[SevenNet-l3i5 (machine-learned potential)] rhombohedral CdCl6Sn in R-3 (remark: without LO-TO splitting): highest phonon wavenumber at q = 0 (without LO–TO splitting) = 284 1/cm
[GGA-PBEsol] tetragonal Bi2CdSi in I-42d (remark: without LO-TO splitting): highest phonon wavenumber at q = 0 (without LO–TO splitting) = 296 1/cm
[r²SCAN] Cs2SrF4 in I4/mmm, -1% biaxial strain in the (001) plane (remark: without LO-TO splitting): highest phonon wavenumber at q = 0 (without LO–TO splitting) = 396 1/cm
[r²SCAN] rhombohedral germanium carbide in R-3m, (0001) biaxial strain, ε = -1.5% (remark: without LO-TO splitting): highest phonon wavenumber at q = 0 (without LO–TO splitting) = 945 1/cm
[r²SCAN] orthorhombic GaLa3O6 in Cmc21, under an applied pressure of 12 GPa (remark: without LO-TO splitting): highest phonon wavenumber at q = 0 (without LO–TO splitting) = 684 1/cm
[HSE06] rhombohedral Cl6LiNaSn2 in R3 (remark: without LO-TO splitting): highest phonon wavenumber at q = 0 (without LO–TO splitting) = 276 1/cm
[PET-OMAD-S+D3(BJ) (machine-learned potential)] rhombohedral Hg3Mg2Se3Te2 in R3m, (0001) biaxial strain, ε = +1.5% (remark: without LO-TO splitting): highest phonon wavenumber at q = 0 (without LO–TO splitting) = 306 1/cm
[PET-OMat-S (machine-learned potential)] cubic Br6Rb2S in Fm-3m (remark: without LO-TO splitting): highest phonon wavenumber at q = 0 (without LO–TO splitting) = 293 1/cm
[PET-OMat-S (machine-learned potential)] tetragonal BaN4SrTi2 in P4mm (remark: without LO-TO splitting): highest phonon wavenumber at q = 0 (without LO–TO splitting) = 784 1/cm
[GGA-PBEsol] LiBaInSb2 in I-4m2 (remark: without LO-TO splitting): highest phonon wavenumber at q = 0 (without LO–TO splitting) = 286 1/cm
[r²SCAN] cubic GaMn in P213 (remark: without LO-TO splitting): highest phonon wavenumber at q = 0 (without LO–TO splitting) = 249 1/cm
[r²SCAN+rVV10] monoclinic PdSeTe in P21/c, +1.6% [010] uniaxial strain, lateral dimensions fixed (remark: without LO-TO splitting): highest phonon wavenumber at q = 0 (without LO–TO splitting) = 226 1/cm
[r²SCAN] orthorhombic Pt5Rh in Cmmm, (010) biaxial strain, ε = -1.5% (remark: without LO-TO splitting): highest phonon wavenumber at q = 0 (without LO–TO splitting) = 207 1/cm
[GGA-PBEsol] orthorhombic MgO6Pd3 in Cmmm (remark: without LO-TO splitting): highest phonon wavenumber at q = 0 (without LO–TO splitting) = 723 1/cm
[PET-OMAD-S (machine-learned potential)] tetragonal AuPtSi2Sr in I-4m2 (remark: without LO-TO splitting): highest phonon wavenumber at q = 0 (without LO–TO splitting) = 348 1/cm
[PET-OMat-S (machine-learned potential)] orthorhombic GeNi2Sc2 in Immm (remark: without LO-TO splitting): highest phonon wavenumber at q = 0 (without LO–TO splitting) = 266 1/cm
[GGA-PBEsol] hexagonal CuGa3Mg3Pt2 in P-62m (remark: without LO-TO splitting): highest phonon wavenumber at q = 0 (without LO–TO splitting) = 273 1/cm
[GGA-PBEsol] rhombohedral Cd7Se3Te4 in R3m, same cell size and shape as Hg7Se3Te4 (remark: without LO-TO splitting): highest phonon wavenumber at q = 0 (without LO–TO splitting) = 186 1/cm
[GGA-PBEsol] SrSnP2O8 in C2/m (remark: without LO-TO splitting): highest phonon wavenumber at q = 0 (without LO–TO splitting) = 1176 1/cm
[PET-OMAD-S (machine-learned potential)] tetragonal Al2GaInP4 in P-42m (remark: without LO-TO splitting): highest phonon wavenumber at q = 0 (without LO–TO splitting) = 416 1/cm
[r²SCAN] tetragonal Cd5CoLa in P4/mmm, same cell size and shape as LaCoIn5 (remark: without LO-TO splitting): highest phonon wavenumber at q = 0 (without LO–TO splitting) = 187 1/cm
[PET-OMat-S (machine-learned potential)] monoclinic GeSi3V3W in Pm (remark: without LO-TO splitting): highest phonon wavenumber at q = 0 (without LO–TO splitting) = 414 1/cm
[r²SCAN] cubic AlO6RuSr2 in Fm-3m (remark: not the ground state; without LO-TO splitting): highest phonon wavenumber at q = 0 (without LO–TO splitting) = 821 1/cm
[SG4] tetragonal iron disilicide in P4/mmm, (001) biaxial strain, ε = -0.8% (remark: without LO-TO splitting): highest phonon wavenumber at q = 0 (without LO–TO splitting) = 555 1/cm